Computed values

Calculations on MgCd$_2$As$_2$ [P$\bar{3}$m1] with r²SCAN+rVV10 yield a volumetric mass density of 6.03 g/cc, an energy relative to competing phases of 23 meV atom⁻¹ and a cohesive energy per atom of 2.46 eV per atom.
With DFT-r2SCAN, we obtain for CeOsAsN [P4/nmm] a volumetric mass density of 10.13 g/cc, an energy relative to competing phases of 44 meV atom⁻¹, a cohesive energy per atom of 5.91 eV per atom and a D(E$_F$) of 0.34 per eV per atom.
With DFT-r2SCAN, we obtain for SrCu2As2 [I4/mmm] a volumetric mass density of 6.39 g/cc, an energy relative to competing phases of 11 meV atom⁻¹, a cohesive energy per atom of 3.66 eV per atom and a D(E$_F$) of 0.33 per eV per atom.
Calculations on ZrCl$_2$F [Cmcm] with r²SCAN+D4 yield a volumetric mass density of 3.13 g/cc, an energy relative to competing phases of 150 meV atom⁻¹ and a D(E$_F$) of 0.09 per eV per atom.
Calculations on BaMo$_2$P$_2$ [I4/mmm] with DFT-PBEsol yield a volumetric mass density of 6.43 g/cc and a D(E$_F$) of 0.66 per eV per atom.
Calculations on CsZnInTe$_3$ [Amm2] with DFT-r2SCAN yield a volumetric mass density of 5.04 g/cc and a cohesive energy per atom of 2.67 eV per atom.
Calculations on NaBiTe$_2$ [I4$_1$/amd] with r²SCAN+rVV10 yield a volumetric mass density of 6.37 g/cc, an energy relative to competing phases of 49 meV atom⁻¹ and a cohesive energy per atom of 2.77 eV per atom.
With DFT-r2SCAN, we obtain for NaTaS2 [P63/mmc] a volumetric mass density of 6.30 g/cc, an energy relative to competing phases of -35 meV atom⁻¹ and a cohesive energy per atom of 5.11 eV per atom.
With DFT-r2SCAN, we obtain for silver gallium oxide [Pna2$_1$] a volumetric mass density of 6.39 g/cc, an energy relative to competing phases of 89 meV atom⁻¹ and a cohesive energy per atom of 4.18 eV per atom.
Calculations on Sr$_3$W$_2$O$_9$ [C2/c] with DFT-r2SCAN yield a volumetric mass density of 7.10 g/cc and a cohesive energy per atom of 6.27 eV per atom.
With DFT-r2SCAN, we obtain for palladium diphosphide [Cmmm] a volumetric mass density of 5.28 g/cc, an energy relative to competing phases of 128 meV atom⁻¹, a cohesive energy per atom of 3.99 eV per atom and a D(E$_F$) of 0.10 per eV per atom. Measurements on PdP2 (monoclinic, C2/c) find a density of 5.631 g/cm³ (single crystal, X-ray density, single-crystal X-ray diffraction).
Calculations on BaCu$_2$O$_2$ [Fmmm] with DFT-r2SCAN yield a volumetric mass density of 6.62 g/cc, an energy relative to competing phases of 112 meV atom⁻¹ and a cohesive energy per atom of 4.48 eV per atom.
With DFT-PBE, we obtain for LaIr$_3$Al$_2$ [P6/mmm] a volumetric mass density of 11.95 g/cc, an energy relative to competing phases of 14 meV atom⁻¹, a cohesive energy per atom of 6.35 eV per atom and a D(E$_F$) of 0.65 per eV per atom.
With r²SCAN+rVV10, we obtain for ZrNI [P21/c] a volumetric mass density of 5.27 g/cc, an energy relative to competing phases of -131 meV atom⁻¹ and a cohesive energy per atom of 5.74 eV per atom. Measurements on ZrNI (FeOCl type, Pmmn) find a density of 5.31 g/cm³ (X-ray density, X-ray powder diffraction).
With r²SCAN+rVV10, we obtain for scandium carbodiimide [C2/m] a volumetric mass density of 2.59 g/cc and a cohesive energy per atom of 6.29 eV per atom.
With r²SCAN+rVV10, we obtain for Mg$_4$Rh$_2$ZnSn [P$\bar{4}$m2] a volumetric mass density of 6.16 g/cc, a cohesive energy per atom of 3.32 eV per atom and a D(E$_F$) of 0.396 per eV per atom.